ωB97M-V//r2SCAN+rVV10 gives the reaction Cl* + H* → HCl(g) (recombinative desorption) at facing atoms of two dimer rows (Si-Cl and Si-H) on H-terminated Si(001)-(2×1) except at the reaction site (2.36 nm² cell) (remark: not checked against measurements) a net reaction energy to the desorbed, separated products of 3.54 eV. r2SCAN+rVV10//rev-vdW-DF2 gives the reaction Al(hfac)(CH3)2* → Al(CH3)2* + hfac* on Al-terminated θ-CuAl2(001) (hfac: hexafluoroacetylacetonate) (remark: this method puts whole depositions too far uphill; the surface itself rearranges) a reaction energy relative to isolated adsorbed species, without coadsorbate interactions of 0.34 eV. r2SCAN+rVV10 predicts that the reaction [C2H4S]H* + RuO4 → [C2H4S]ORuO2(OH)* at a full inhibitor layer of ethanethiol (bound by EtSH → C2H5S* + ½ H2; 6.1 per nm²) on clean (111) facet of Cu (1.48 nm² cell) (remark: not checked against measurements; a product has no bond to the surface, and might desorb; other bonds change too) has a reaction energy before product desorption, relative to the separated reactants of -1.83 eV. optB88-vdW//rev-vdW-DF2 predicts that the reaction RuCp(CO)* → Ru(CO)* + (Cp)* on Ru(10-15) (remark: this method puts whole depositions too far uphill) has a reaction energy relative to isolated adsorbed species, without coadsorbate interactions of 0.21 eV. rev-vdW-DF2 gives the CH₂CO* + O* → CHCO* + OH* step on the (110) surface of Mo (remark: not checked against measurements) a reaction energy relative to isolated adsorbed species, without coadsorbate interactions of 0.54 eV. r2SCAN+rVV10//rev-vdW-DF2 gives splitting of chemisorbed SiHOCH₃ into adsorbed SiOCH₃ and a hydrogen adatom on Si-terminated TaSi₂(101̄2) (remark: not checked against measurements; the surface itself rearranges) a reaction energy relative to isolated adsorbed species, without coadsorbate interactions of -0.24 eV. rev-vdW-DF2//r2SCAN+rVV10 gives the reaction O-H* + Ru(acac)2(CO)2 → O-Ru(acac)(CO)2* + Hacac (Ru(acac)2(CO)2 = bis(acetylacetonato)dicarbonylruthenium) on methylated amorphous SiO2 (a model of SiOCH), with 2.8 Si-CH3 and 1.4 OH per nm² (1.45 nm² cell) (remark: not checked against measurements; one patch of a glass that a learned potential made; the slab may have a lower form) a reaction energy before product desorption, relative to the separated reactants of -0.57 eV, a reaction energy from the separated reactants to the separated products of 1.07 eV, a reaction energy from the separated reactants to the separated products, with the surface annealed of 0.80 eV and a desorption energy E_des of the gas-phase product of 1.64 eV. rev-vdW-DF2 gives the reaction CCCCC* → CCC* + C2* on Al/Ir-terminated IrAl(110) (remark: not checked against measurements) a reaction energy relative to isolated adsorbed species, without coadsorbate interactions of -0.06 eV. optB88-vdW//rev-vdW-DF2 predicts that the reaction AlH3(N(CH3)3)* → AlH3* + N(CH3)3* on Al-terminated γ-TiAl(110) (remark: this method puts whole depositions too far uphill) has a reaction energy relative to isolated adsorbed species, without coadsorbate interactions of 0.22 eV. optB88-vdW//rev-vdW-DF2 gives the reaction CH3N(C)CH2CHCH2* + O* → CH3N(C)CH2CCH2* + OH* on Ni(111) (remark: not checked against measurements) a reaction energy relative to isolated adsorbed species, without coadsorbate interactions of 0.39 eV. HSE06-D3(BJ)//r2SCAN+rVV10 gives the reaction HfI4 → HfI3* + I* on a-WO₃ with 4.1 OH/nm² (W native oxide model) (1.46 nm² cell) (remark: not checked against measurements; one patch of a glass that a learned potential made) a reaction energy before product desorption, relative to the separated reactants of -1.46 eV. RPBE//rev-vdW-DF2 predicts that the elementary step CH₂C* → CHC* + H* at the Al/Rh-terminated (110) surface of RhAl (remark: not checked against measurements) has a reaction energy relative to isolated adsorbed species, without coadsorbate interactions of 0.03 eV. r2SCAN+rVV10//rev-vdW-DF2 gives the reaction Ti(N(CH3)2)3(Cp)* + H* → Ti(N(CH3)2)3* + CpH* on N/Ti-terminated TiN(100) (remark: this method puts whole depositions too far uphill) a reaction energy relative to isolated adsorbed species, without coadsorbate interactions of -1.12 eV. PBE0-D3(BJ) on r2SCAN+rVV10 geometries gives the reaction Si-H + HCl → Si-Cl + H2 of one molecule with one Si-H bond in Si₄₀C₄₄H₆₀ model of a-SiC:H at 42 at% H (mean over 3 typical bonds) (remark: the same calculation in r2SCAN+rVV10 missed its lab check on reaction energies; the glass is a bond-switching model) an overall reaction energy from the separated molecule and glass to the reacted glass and gaseous by-product (negative if exothermic) of -0.33 eV. optB88-vdW//r2SCAN+rVV10 predicts that the reaction [C11H19O2]* + Ru(tmm)(CO)3 → [C11H19O2]Ru(tmm)(CO)2* + CO (Ru(tmm)(CO)3 = tricarbonyl(trimethylenemethane)ruthenium) at a full inhibitor layer of 2,2,6,6-tetramethyl-3,5-heptanedione (enol) (bound by Hthd + NH2* → C11H19O2* + NH3; 1.7 per nm²), less one molecule per cell, on amorphous Si3N4 with 4.3 NH2 and 4.3 NH per nm² (1.16 nm² cell) (remark: not checked against measurements; its edge-sharing tetrahedra may be unusually reactive; one patch of a glass that a learned potential made; the reference layer relaxed to a lower form; the slab has a lower form) has a reaction energy before product desorption, relative to the separated reactants of 0.95 eV and a reaction energy from the separated reactants to the separated products of 0.97 eV. ωB97M-V//r2SCAN+rVV10 gives the reaction O-H* + PH3 → O-PH2* + H2 on amorphous HfO₂ with 6.7 OH/nm² (1.19 nm² cell) (remark: not checked against measurements; one patch of a glass that a learned potential made) a reaction energy before product desorption, relative to the separated reactants of 0.00 eV, a reaction energy from the separated reactants to the separated products of 0.10 eV and a desorption energy E_des of the gas-phase product of 0.09 eV. r2SCAN+rVV10//rev-vdW-DF2 predicts that the reaction Ru(C2H5)F4* → Ru(C2H4)F4* + H* on Al-terminated RuAl(100) (remark: this method puts whole depositions too far uphill) has a reaction energy relative to isolated adsorbed species, without coadsorbate interactions of 0.04 eV. r2SCAN+rVV10//rev-vdW-DF2 predicts that the reaction AlH(CH3)2Br* → Al(CH3)2Br* + H* on Al/Sc-terminated Al3Sc(111) (remark: this method puts whole depositions too far uphill) has a reaction energy relative to isolated adsorbed species, without coadsorbate interactions of -0.28 eV. RPBE//rev-vdW-DF2 predicts that the surface reaction SiCl₃OC(CH₃)(CHC(CH₃)(O))(ads) → acac(ads) + SiCl₃(ads) on IrSi(011) with Si termination (lattice parameters b < a < c) (acac: acetylacetonate) (remark: not checked against measurements; a lower, chelated state may have been missed) has a reaction energy relative to isolated adsorbed species, without coadsorbate interactions of -0.37 eV. RPBE//rev-vdW-DF2 gives the splitting of surface-bound SiCl₂OCH(CH₂N(CH₃)₂)(CH₃) into surface-bound SiClOCH(CH₂N(CH₃)₂)(CH₃) and one chlorine adatom on the Ni-terminated (100) face of δ-phase Ni₂Si (unit cell with b < a < c) (remark: not checked against measurements) a reaction energy relative to isolated adsorbed species, without coadsorbate interactions of -0.18 eV. RPBE//rev-vdW-DF2 gives SiH₃SiH₂SiH₂(ads) → SiH₂SiH₂(ads) + SiH₃(ads) on Mo₅Si₃(110) with Si termination (remark: not checked against measurements; a bond is so stretched that an adsorbate may be little more than its pieces) a reaction energy relative to isolated adsorbed species, without coadsorbate interactions of -1.12 eV. RPBE//rev-vdW-DF2 gives splitting of chemisorbed SiClF₃ into adsorbed SiClF₂ and a fluorine adatom on Si-terminated NbSi₂(101̄2) (remark: not checked against measurements) a reaction energy relative to isolated adsorbed species, without coadsorbate interactions of 0.11 eV. optB88-vdW//r2SCAN+rVV10 predicts that the reaction O-H* + IiPr → O* and (IiPr·H)* (IiPr = 1,3-diisopropylimidazol-2-ylidene) on amorphous Al₂O₃ with 7.2 OH/nm² (2.22 nm² cell) (remark: not checked against measurements; one patch of a glass that a learned potential made; the path is probably at a poor site; the slab has a lower form) has a reaction energy before product desorption, relative to the separated reactants of -2.13 eV. RPBE//r2SCAN+rVV10 predicts that the etch step *NH2 + *NH → *N + NH3(g) (NH3 forming from NH2 and a neighbouring NH; once the site has reacted with 3 HCl) on clean GaN(101̄0) surface (0.99 nm² cell) (remark: not checked against measurements; may include halogens' moves to other cations; other bonds change too; the initial surface may have a lower form) has a reaction energy (to the separated products, at the best site found) of 2.39 eV. rev-vdW-DF2//r2SCAN+rVV10 gives the reaction Ge2H6 → GeH2(GeH3)* + H* on Si₀.₅Ge₀.₅(100)-(2×1) slab with one Cl adsorbed on each atom of the surface dimers (1.22 nm² cell) (remark: not checked against measurements; one random arrangement of the alloy) a reaction energy before product desorption, relative to the separated reactants of 0.22 eV. RPBE//rev-vdW-DF2 gives the reaction CHCC* → CH* + C2* on Al-terminated Al3Ti(110) (remark: not checked against measurements) a reaction energy relative to isolated adsorbed species, without coadsorbate interactions of 0.91 eV. r2SCAN+rVV10 gives the reaction O-H* + Ru(EtCp)2 → O-Ru(EtCp)* + EtCpH (Ru(EtCp)2 = bis(ethylcyclopentadienyl)ruthenium) at a full inhibitor layer of butanal (bound by butanal + H* → C4H9O*; 3.0 per nm²), less one molecule per cell, on hydroxylated monoclinic ZrO2(-111), with 4.5 bridging OH per nm² (1.33 nm² cell) (remark: not checked against measurements) a reaction energy before product desorption, relative to the separated reactants of 1.26 eV. rev-vdW-DF2 gives splitting of chemisorbed SiH₂I₂ into adsorbed SiH₂I and an iodine adatom on Si-terminated Mo₃Si(110) (remark: not checked against measurements) a reaction energy relative to isolated adsorbed species, without coadsorbate interactions of -0.24 eV. optB88-vdW//rev-vdW-DF2 predicts that bond scission in MoO(NH₃)* to give MoO* and NH₃* on a β-Mo₂N(001) slab terminated by Mo and N atoms (remark: this method puts whole depositions too far uphill; the program warned about an electronic state) has a reaction energy relative to isolated adsorbed species, without coadsorbate interactions of 0.19 eV. HSE06-D3(BJ)//r2SCAN+rVV10 gives the reaction [C6H6N]* + MoCl5 → Cl* + [C6H6N]MoCl4 at a full inhibitor layer of aniline (bound by aniline + OH* → C6H6N* + H2O; 4.2 per nm²), less one molecule per cell, on native copper oxide modeled as Cu₂O(100) with 5.6 bridging OH nm⁻² (1.43 nm² cell) (remark: not checked against measurements) a reaction energy from the separated reactants to the separated products of -0.42 eV. rev-vdW-DF2 gives the reaction CHCHCHCHC* → CHCHCHC* + CH* on Si-terminated TiSi(210) (axes b < c < a) (remark: not checked against measurements) a reaction energy relative to isolated adsorbed species, without coadsorbate interactions of 0.00 eV. rev-vdW-DF2 predicts that the reaction Ir(acac)3* → Ir(CH3C(O)CC(CH3)O)(acac)2* + H* on Ir(111) precovered with 23.6 B per nm² (1.61 nm² cell, acac: acetylacetonate) (remark: this method puts whole depositions too far uphill; the surface itself rearranges; the layer rearranges into a higher form than its reference, and a lower one may exist; the search may have missed a lower arrangement of the layer) has a reaction energy relative to isolated adsorbed species, without coadsorbate interactions of -3.20 eV.